Computed values

We ran DFT-r2SCAN on an O atom (bonded to 2 In, 1 Ga and 1 Zn; 3.03 Å from the defect) at an O vacancy holding two H (charge +2; as one H on metal and a hydroxyl; the missing O was bonded to 3 In; nearest metals In at 2.0 Å, In at 2.3 Å, In at 2.6 Å, In at 2.9 Å and In at 3.3 Å) in amorphous oxide with a metal composition of In:Ga:Zn = 5:1:6 (remark: such values missed their lab check; a learned potential made the glass) and found that its NQCC C_Q for ¹⁷O is -1.27 MHz and its quadrupolar asymmetry is 0.77.
When interstitial N in HfZrO4 (Pc) (polar orthorhombic phase, Hf and Zr in alternate (001) planes, charge -2, spin 1/2, about C1 symmetry, nucleus: Hf with 8 O at 2.06 to 2.34 Å, 4.07 Å from the atom with the most spin) is calculated with DD-PBE0 on HSE06 geometries (remark: this charge is never the stable one), the integrated spin magnetization in the atom's Voronoi volume is 0.021 electrons.
When the initial uptake of tricarbonyl(trimethylenemethane)ruthenium after the inhibitor thiophene (100 Pa; a layer with a one-molecule gap in each cell wherever it stays) on pristine TiN(100) against an amorphous SiO₂ surface carrying 4.1 OH groups per nm² (precursor pressure at the surface 10 Pa) is calculated with transition-state theory on rev-vdW-DF2//r2SCAN+rVV10 (no better than guessing on published processes) (remark: this method missed its lab check on sticking probabilities; first steps on ideal surfaces, not a film's selectivity; one patch of a glass that a learned potential made; the limits are for a further step that takes 1 s or no time; the reference surface relaxed to a lower form; the slab has a lower form; this approach missed its lab check on selectivity), the lower bound of log10 of the TiN(100)-to-SiO₂ uptake-rate ratio at 150 °C is 2.6, the lower bound of log10 of the TiN(100)-to-SiO₂ uptake-rate ratio at 250 °C is -0.4, the lower bound of log10 of the TiN(100)-to-SiO₂ uptake-rate ratio at 350 °C is -2.2, the upper bound on log10(r_TiN(100)/r_SiO₂) at 150 °C is 7.3, the upper bound on log10(r_TiN(100)/r_SiO₂) at 250 °C is 7.9 and the upper bound on log10(r_TiN(100)/r_SiO₂) at 350 °C is 8.5.
We ran RPBE//rev-vdW-DF2 on ring opening of adsorbed cyclo[CCCH₂CHCCCH₂CH] to CCH₂CHCCCH₂CHC* on Ir(111) (remark: not checked against measurements) and found that its reaction energy E_rxn, non-interacting separate adsorbates is -0.69 eV.
When a neutral S atom interacting with a neutral Se atom in vacuum (interaction energy as a fraction of the bare internuclear repulsion, lowest state identified) is calculated with scalar-relativistic r2SCAN (remark: not checked against measurements), the ratio of the interatomic potential to the unscreened nuclear Coulomb repulsion at 0.5 Å is 0.0694, the ratio of the interatomic potential to the unscreened nuclear Coulomb repulsion at 0.6 Å is 0.0460, the ratio of the interatomic potential to the unscreened nuclear Coulomb repulsion at 0.7 Å is 0.0315, the ratio of the interatomic potential to the unscreened nuclear Coulomb repulsion at 0.8 Å is 0.0226, the ratio of the interatomic potential to the unscreened nuclear Coulomb repulsion at 0.9 Å is 0.0166 and the ratio of the interatomic potential to the unscreened nuclear Coulomb repulsion at 1 Å is 0.0122.
We ran r2SCAN-D4/SMD//B3LYP-D4 with no outer waters on the aqueous conversion of [TeF2(OH)2] (seesaw, singlet) to [TeF2(OH)2(H2O)] (square pyramidal, singlet) (balancing H2O in the liquid state) (remark: not checked against measurements) and found that its standard Gibbs free energy change at 25 °C is 7.3 kJ mol⁻¹.
When vacancy-mediated migration of Mn in scandium trialuminide (Pm3̄m) (substitutional on the Al site, paired with an Al vacancy, chemical potentials limited by the elemental phases or spontaneous vacancy formation, competing compounds neglected) is calculated with PBEsol on r2SCAN geometries (remark: the same calculation in r2SCAN missed its lab check; diffusion in real samples may be far faster), the Ea for diffusion, equilibrium cv, Al-rich is 2.97 eV and the Ea for diffusion, equilibrium cv, Sc-rich is 2.34 eV.
We ran PBE0-D3(BJ) on the gas-phase reaction AsH2(vinyl) → AsH + C2H4 (remark: not checked against measurements; the products need a change of spin) and found that its HTS − H_reactants at 298 K, single step is 160.8 kJ mol⁻¹ and its entropy of activation at 298 K and 1 bar (one step) is 2 J/(mol K).
We ran transition-state theory on ωB97M-V//r2SCAN+rVV10 on HfCl4 adsorbed on amorphous InGaZnO₄ surface with an OH density of 6.9 nm⁻² (lateral cell area: 1.16 nm²) (remark: not checked against measurements; includes a rearrangement of the surface; one patch of a glass that a learned potential made; the adsorbed molecule has a nearly broken bond; the slab has a lower form) and found that its Arrhenius E_des for intact molecular desorption at 250 °C is 3.34 eV, its log10 of the rate coefficient for molecular desorption in s⁻¹ at 150 °C is -21.1, its log10 of the rate coefficient for molecular desorption in s⁻¹ at 250 °C is -13.5, its log10 of the rate coefficient for molecular desorption in s⁻¹ at 350 °C is -8.3 and its log10 of the rate coefficient for molecular desorption in s⁻¹ at 450 °C is -4.6.
When a surface Ru atom (bonded to 9 Ru, and to 2 C of the adsorbate; 1.1 Å below the adsorbate-free surface's top heavy atom) beside intact adsorbed C2H4 on O(2×2)/Ru(0001) surface with hcp-site O at 1/4 ML coverage (at a coverage of 0.99/nm²) is calculated with r2SCAN ΔSCF on r2SCAN+rVV10 geometries, the Ru 3d5/2 binding energy (referenced to the Fermi level, calibrated to one measured line) is 279.62 eV, the ΔBE(Ru 3d5/2) vs. the substrate peak is -0.38 eV, the initial-state part of BE(Ru 3d5/2) − BE(substrate Ru 3d5/2) is -0.40 eV and the final-state (screening) contribution to the Ru 3d5/2 binding energy shift from the substrate line is 0.02 eV.
We ran r2SCAN+rVV10//rev-vdW-DF2 on SiClN(CH3)2 adsorbed on Si-terminated IrSi(011) (axes b < a < c) (remark: the same calculation in rev-vdW-DF2 missed its lab check) and found that its formation energy against CH₄(g), NH₃(g), SiH₄(g), HCl(g) and H₂(g) is -1.91 eV.
When a nonpolar o-phase (Pbcn) ZrO₂ (100) film with 6 layers of metal ions and vacuum on both sides (indices based on a 5.0 × 5.6 × 5.2 Å unit cell, +1.5% in-plane biaxial strain, no adsorbates) is calculated with PBEsol on r2SCAN+rVV10 geometries (remark: not checked against measurements; the Pbcn crystal isn't quite a minimum), the surface energy σ (mean of both faces, relative to the equally strained crystal) is 1.7 J m-2, the energy difference ΔE relative to the undeformed monoclinic (P21/c) bulk crystal is 704.1 meV per cation and the absolute difference in E_vac between the top and bottom surfaces is 0.00 eV.
When the reaction PF2* → PF* + F* on Al-terminated RuAl(100) is calculated with rev-vdW-DF2 (remark: not checked against measurements), the reaction energy E_rxn, non-interacting separate adsorbates is -1.56 eV.
When the gas-phase reaction PtCl2(PMe3)2 → PtCl2(PMe3) + PMe3 is calculated with a collision-limit estimate on ωB97M(2)//PBE0-D3(BJ) (remark: not checked against measurements), the log10 of an upper bound on the high-pressure rate constant in s⁻¹ at 200 °C is -4.5, the log10 of an upper bound on the high-pressure rate constant in s⁻¹ at 300 °C is -0.3 and the log10 of an upper bound on the high-pressure rate constant in s⁻¹ at 400 °C is 2.6.
We ran DFT-PBEsol on polar orthorhombic (Pca21) HfO₂ with Sc on 18.8% of the cation sites and compensating vacancies on 4.69% of the O sites (σ = 0, single SQS configuration, Hf₂₆Sc₆O₆₁) (remark: not checked against measurements; the polar phase is strongly distorted; a more distorted form of the stress-free polar phase is lower) and found that its orientationally averaged ε∞ is 5.04.
When the surface reaction SiHCl* → SiH* + Cl* on the Si-terminated PtSi(011) surface (axes b < a < c) is calculated with harmonic transition-state theory on rev-vdW-DF2 (remark: this method missed its lab check on barriers), the log10 k_fwd (s⁻¹) at 200 °C is 8.4, the log10 k_fwd (s⁻¹) at 300 °C is 9.1, the log10 k_fwd (s⁻¹) at 400 °C is 9.6 and the log10(k_rev/s⁻¹) at 300 °C, per site at unit coverages is 5.6.
We ran transition-state theory on ωB97M-V//r2SCAN+rVV10 on the reaction O-H* + Hf(MeCp)2Me2 → O-Hf(MeCp)2Me* + CH4 (Hf(MeCp)2Me2 = dimethylbis(methylcyclopentadienyl)hafnium) at a full inhibitor layer of bis(dimethylamino)dimethylsilane (bound by SiMe2(NMe2)2 + H* → SiC4H12N* + C2H7N; 2.1 per nm²) on amorphous SiO2 with 4.1 OH per nm² (1.45 nm² cell, gas at 10 Pa) (remark: not checked against measurements; one patch of a glass that a learned potential made; the slab has a lower form; with estimated vibrations) and found that its log10(net TOF / s⁻¹) at 150 °C, without competing reactions is -9.8, its log10(net TOF / s⁻¹) at 250 °C, without competing reactions is -8.5 and its log10(net TOF / s⁻¹) at 350 °C, without competing reactions is -7.6.
We ran LAK on r2SCAN geometries on an O atom (neighbours Zn at 1.94 Å (which has 3 O), Zn at 1.97 Å (4 O), Zn at 2.05 Å (4 O), Zn at 2.14 Å (4 O); 2.52 Å from the defect) at interstitial H (charge 0; as H on metal; nearest metals Zn at 1.7 Å, Zn at 1.7 Å, Zn at 2.4 Å, Ga at 3.0 Å and Ga at 3.3 Å) in amorphous gallium-zinc oxide (1:5 Ga:Zn) (remark: a learned potential made the glass; this form is never the stable one in HSE06) and found that its l = 0 component of the spin population in the atom's PAW augmentation sphere is 0.005 electrons and its atomic p spin population (PAW sphere) is 0.144 electrons.
We ran DFT-r2SCAN on interstitial O near the interface of amorphous HfO2 on amorphous SiO2 (2.2 Å into the amorphous SiO2 from interface 2, bonded to 1 O + 1 Si at charge 0, bonded to 1 Hf + 1 Si at charge -2, Fermi level at the VBM of amorphous HfO2, against O2 molecules) (remark: one site in one model; not checked against measurements) and found that its formation energy, charge state 0 is 0.89 eV.
We ran ωB97M-V/C-PCM//B3LYP-D4 on F⁻-mediated hydrolysis of the Si–O linkage in the SiO₂ model compound Si(OSiH₃)(OH)₂-OSiH₃ under aqueous conditions (3 added explicit waters, c(etchant) = 1 mol/L, along the associative path) (remark: this method missed its lab check) and found that its Gibbs energy ΔG at 25 °C of the third intermediate (an adduct) referenced to infinitely separated reactants is 61.9 kJ mol⁻¹, its ΔG‡ of TS4 (Si–O bond scission) measured from the separated reactants at 25 °C is 65.6 kJ mol⁻¹ and its relative Gibbs energy of the post-reaction complex (25 °C, separated reactants as zero) is 14.2 kJ mol⁻¹.
We ran transition-state theory on rev-vdW-DF2//r2SCAN+rVV10 on tetrakis(dimethylamido)hafnium adsorbed on a full inhibitor layer of 2,2,6,6-tetramethyl-3,5-heptanedione (enol) (bound by Hthd + NH2* → C11H19O2* + NH3; 1.7 per nm²), less one molecule per cell, on amorphous Si3N4 with 4.3 NH2 and 4.3 NH per nm² (1.16 nm² cell) (remark: not checked against measurements; one patch of a glass that a learned potential made; the reference layer relaxed to a lower form; the slab has a lower form; with estimated vibrations) and found that its Arrhenius E_des for intact molecular desorption at 250 °C is 0.82 eV, its log10 of the rate coefficient for molecular desorption in s⁻¹ at 150 °C is 9.3, its log10 of the rate coefficient for molecular desorption in s⁻¹ at 250 °C is 11.2 and its log10 of the rate coefficient for molecular desorption in s⁻¹ at 350 °C is 12.4.
We ran r2SCAN molecular dynamics on a recoiling C atom in SiC (P63mc) (4H polytype, on one of the polytype's inequivalent sites, bonded to 4 Si, 192-atom cell at 0 K, kicked along [-0.03 -0.97 1 0.8], 57° from pointing at a bonded neighbour, on a line that passes 1.6 Å from the Si atom 4.1 Å ahead, one trajectory after a recoil of 22.6 eV) and found that its kinetic energy of the primary knock-on atom at 272.11 fs is 0.08 eV and its kinetic energy of the primary knock-on atom at 407.2 fs is 0.09 eV.
We ran PBE0-D3(BJ)//ωB97X-D3(BJ) on gas-phase CF₃⁺ formation via e⁻ + CF₃OCF₃ → CF₃O + CF₃⁺ + 2e⁻ (parent molecule: bis(trifluoromethyl) ether) and found that its Eth (thermochemical, 0 K) is 13.39 eV.
We ran B2GP-PLYP-D3(BJ)//ωB97X-D3(BJ) on the gas-phase ion-pair formation e⁻ + Nb(O)H3 → NbH3⁺ + O⁻ + e⁻ (remark: not checked against measurements) and found that its Eth (thermochemical, 0 K) is 14.82 eV.